When Sr3Ta2Si2N8 in Pca21 is calculated with DFT (r2SCAN), the magnetization M is 0.00 μ_B/atom.

When BaPbTe in P4/nmm, tetragonal is calculated with r2SCAN+rVV10, the V/N is 39.6 Å³ per atom.

When In2Ta4O11 in R-3c, rhombohedral is calculated with Meep, on r2SCAN with the gap of HSE06, the flat-lens zone efficiency η under 532 nm illumination is 58 %.

When C2F6 in R-3, rhombohedral is calculated with r2SCAN+rVV10, the mass per unit volume is 2.49 g/cc, the ΔE vs. competing phases is 66 meV atom⁻¹ and the cohesive energy per atom is 4.43 eV/atom.

We ran DFT (r2SCAN) on a (130) slab of CaZn3O4 in Pmn21, orthorhombic and found that its surface energy σ is 0.91 J m⁻².

When a (11-1) slab of Ga2Nb4O13 in C2/m, monoclinic is calculated with DFT (r2SCAN), the surface energy σ is 0.91 J m⁻².

When AuHgCd2 in I4/mmm, tetragonal is calculated with DFT (r2SCAN), the mass per unit volume is 12.47 g/cc, the ΔE vs. competing phases is 76 meV atom⁻¹, the cohesive energy per atom is 1.58 eV/atom and the density of states at the Fermi level is 0.28 per eV per atom.

When La4Al3 in P6/mmm, hexagonal (wavelength: 350, thickness: 10) is calculated with PBEsol, for the best-conducting or the mean polarisation, the lowest plasmon energy (best-conducting or mean polarization) is 11.28 eV.

We ran Eliashberg theory (on r2SCAN's linear response, with PBEsol's spin-orbit correction) on Ti3TaIn2 in P4/mmm, tetragonal and found that its linear specific heat coefficient γel (r2SCAN, incl. any SOC correction) is 6.68 mJ/(mol K²), its r2SCAN superconducting critical temperature from the anisotropic Eliashberg equations with any spin–orbit coupling (SOC) correction applied is 0.0 K, its λ is 0.24, its superconducting transition temperature from isotropic Eliashberg theory is 0.0 K, its product λ⟨ω²⟩ of EPC constant and mean square phonon frequency in r2SCAN, with any SOC correction is 85 meV² and its logarithmic average phonon frequency ω_log in r2SCAN, including any spin-orbit correction is 13.9 meV.

We ran DFT (r2SCAN) on Zr5O2 in C2/c, monoclinic and found that its V/N is 17.1 Å³ per atom.

When MgTi2N3 in P-3m1, trigonal is calculated with r2SCAN, with independent particles, the extinction coefficient k of the film at 248 nm is 1.60 and the film refractive index at 248 nm is 2.90.

When MoBO3 in R-3c, rhombohedral (temperature: 300) is calculated with r2SCAN+U, the Γ_4ph/Γ_total of heat-carrying phonons at 300 K (r2SCAN+U, BTE) is 3.1 % and the phonon mean free path at 50% cumulative lattice thermal conductivity at 300 K (BTE, r2SCAN+U) is 94.5 nm.